Calculated properties

* Sb$_2$S$_3$, 2D slab, +2% uniaxial strain in its plane, at right angles to a shortest lattice vector, other dimensions held: HSE theoretical electronic band gap 1.83 eV
* Ag$_2$InN$_2$I (I$\bar{4}$m2): GGA-PBEsol theoretical electronic band gap 0.00 eV
* Sn$_6$SSe$_3$Te$_2$ (C2/m), on the lattice of Ge6SSe3Te2: GGA-PBEsol theoretical electronic band gap 0.00 eV
* VSeTe, 2D slab: LDA theoretical electronic band gap 0.00 eV
* Cs$_2$Sr$_8$Si$_3$S$_5$ (Fmm2): RPBE theoretical electronic band gap 0.00 eV
* Co4HfZrSi4 (C2/m), -2.4% biaxial strain in the (001) plane, other dimensions held: PBE+rVV10L theoretical electronic band gap 0.00 eV
* InSb (Pmmn), -0.5% biaxial strain in the (100) plane: GGA-PBE theoretical electronic band gap 0.00 eV; vs experiment: unstrained InSb (sphalerite, F-43m): band gap 0.17 eV (300 K, direct)
* KPO3 (R3m), at 2 GPa: PBE0@PBE theoretical electronic band gap 5.71 eV
* ordered In$_{0.5}$Ga$_{0.5}$P$_{0.5}$Sb$_{0.5}$ (Pmm2), -1% biaxial strain in the (001) plane: B3PW91 (remark: doubtful: the run may have ended in a false, metastable or unconverged electronic or spin state) theoretical electronic band gap 0.28 eV
* alpha-Ga2O3 (R-3c), +2.4% uniaxial strain along [11-20]: SCAN theoretical electronic band gap 3.17 eV; vs experiment: unstrained Ga2O3 (α, corundum, R-3c): band gap 5.1 eV
* InAl3O6 (Cm), +1.6% biaxial strain in the (001) plane: r²SCAN theoretical electronic band gap 3.91 eV
* Mg$_2$PBr (P3m1), -1.2% biaxial strain in the (0001) plane: HSE06@PBE theoretical electronic band gap 2.54 eV